Calculated properties

a-In–Ga–Zn–O with cation ratio In:Ga:Zn = 2:1:1, O atom (bonded to 4 In; 3.83 Å from the defect) at interstitial H (charge -1; as H on metal; nearest metals In at 1.8 Å, In at 2.1 Å, In at 2.8 Å, Ga at 3.1 Å and In at 3.2 Å) | HSE06 on r²SCAN geometries (remark: such values missed their lab check; a learned potential made the glass; usually not the lowest form at this charge) | quadrupole coupling C_Q of ¹⁷O: -3.22 MHz
a-In–Ga–Zn–O with cation ratio In:Ga:Zn = 5:1:6, O atom (bonded to 2 In and 2 Zn; 2.97 Å from the defect) at an O vacancy holding one H (charge -1; as H on metal; the missing O was bonded to 1 In and 2 Zn; nearest metals Zn at 1.9 Å, Zn at 2.0 Å, In at 2.4 Å, In at 2.7 Å and Zn at 2.8 Å) | r²SCAN (remark: such values missed their lab check; a learned potential made the glass; metals trap two of the electrons, and in HSE06 such forms are almost never as stable as charge +1; the sign means little, as η is near 1) | quadrupole coupling C_Q of ¹⁷O: 2.73 MHz | field-gradient asymmetry η: 0.91
(OH + H)/Si(100)-(2×1) (one pair per dimer, all OH on one side of the row), C atom (in C12H31MoN4; bonded to 3 H and C; one of 6 alike) of reacted Mo(NtBu)2(NMe2)2 (turned into C12H31MoN4 (with H from the slab, on O)), coverage 0.42 × 10¹⁴ cm⁻² | HSE06 ΔSCF on r²SCAN+rVV10 geometries (remark: not checked against measurements; the surface is metastable, as it has a lower form; other products may be lower) | core-level C 1s binding-energy shift (relative to C bonded to 3 H and C in gaseous Mo(NtBu)2(NMe2)2): -0.23 eV
indium gallium zinc oxide (R3m, #160), magnesium on the indium site, ordered host, 1×10²⁰ defects per cm³ in charge state -1, excluding free-carrier scattering | PBEsol (partly with r²SCAN force constants) + T-matrix and Boltzmann transport (remark: the same calculation in r2SCAN missed its lab check on dopants that give free carriers; the defect's scattering is probably a little low; the real, disordered material conducts heat much less well) | lattice thermal conductivity at 300 K (along c): 15.9 W/(m K)
polar o-ZrO2 co-doped on the cation sublattice with Ba (3.12%) and Ta (6.25%), 0 GPa, one Zr29Ta2BaO64 quasirandom supercell, spatially uniform +P to −P switching, cross-plane oxygen motion through Pbcm | GGA-PBEsol (remark: the same calculation in r2SCAN+rVV10 missed its lab check; real films switch at far lower fields) | intrinsic coercive field from the path's steepest slope (forward): 14.7 MV/cm | intrinsic coercive field from the path's steepest slope (backward): 15.1 MV/cm
rhenium-doped R3m InGaZnO4 with a dopant concentration of 1.4×10²¹ cm⁻³ (11.1% of the zinc sites), structure with Ga and Zn occupying different layers, periodically repeated neutral dopant, undoped r2SCAN lattice parameters, site symmetry 1, scalar-relativistic | LAK on r²SCAN geometries (remark: the same calculation in HSE06 missed its lab check; another form is close in energy, and other methods may prefer it) | calculated change in the band gap (undoped host with as many electrons in jellium): 0.017 eV | rise of the absorption edge (undoped host with as many electrons in jellium): 1.343 eV | optical effective mass (undoped host with as many electrons in jellium): 0.465 m_e | unscreened plasma energy (undoped host with as many electrons in jellium): 2.01 eV
gaseous YHEt2, name: diethylhydridoyttrium | binary-encounter-Bethe (BEB) theory on G0W0 levels//ωB97X-D3(BJ) (remark: not checked against measurements) | peak total electron-impact ionization cross section: 18.6 Å² | electron energy at the peak of the ionization cross section: 66 eV
hafnon (hafnium silicate), cobalt on the hafnium site, charge -3, spin 1, about C2v symmetry, nucleus: O with 1 Si at 1.63 Å and 2 Hf at 2.05 to 2.38 Å, 4.57 Å from the atom with the most spin, mean of 2 alike | r²SCAN on HSE06 geometries | quadrupole coupling eQVzz/h of ¹⁷O: -2.74 MHz | net spin on the atom (in its Voronoi cell): 0.002 electrons
dissociation of adsorbed N2O into adsorbed N2 and O on CO-precovered Mo(110) (10.7 CO per nm²), periodic surface cell of 1.12 square nanometres | r²SCAN+rVV10//rev-vdW-DF2 (remark: the same calculation in rev-vdW-DF2 missed its lab check on clean surfaces' barriers; the layer rearranges into a higher form than its reference, and a lower one may exist) | reverse activation barrier from the separately adsorbed products: 3.02 eV
fourth transition state in the aqueous oxidation of the Ge-Sn bond of GeF3-SnH3 (a cluster model of GeSn) by H2O2, 3 further explicit waters, etchant at 1 mol/L, multistep oxidation; at this point: Ge-O forms and O-O breaks | ωB97M-V/SMD//B3LYP-D4 | intrinsic atomic orbital charge on the central Ge: 1.08 e | intrinsic atomic orbital charge on the leaving Sn: 1.08 e | Ge-O Wiberg bond order (forming bond): 0.35
otherwise uncovered (11-20) surface of GaN, reaction N2H4(g) + C2H5* → N2H3* + C2H6(g) (exchange with a surface group; the molecule's H atom bonds to the surface group's C atom, and the rest of the molecule stays on the surface) at a surface Ga atom, with an H-terminated N neighbour, 1.14 nm² supercell | transition-state theory on HSE06-D3(BJ)//r²SCAN+rVV10 (remark: not checked against measurements) | log10 of the rate constant of crossing the barrier in s⁻¹ (from the adsorbed state, 700 °C): 4.8 | log10 of the rate constant of crossing the barrier in s⁻¹ (from the adsorbed state, 900 °C): 6.3 | log10 of the rate constant of crossing the barrier in s⁻¹ (from the adsorbed state, 1100 °C): 7.3
tetragonal SrTiO3(001) with a SrO top layer, originally bare, after O-to-Cl substitution of 0.8 O per nm² at 2 Cl per replaced O, reaction O(surface) + Cl2(g) → 2 Cl(surface) + 1/2 O2(g), in-plane supercell area: 1.21 nm2 | HSE06//r²SCAN+rVV10 (remark: not checked against measurements) | mean reaction energy (from zero up to this coverage): -2.90 eV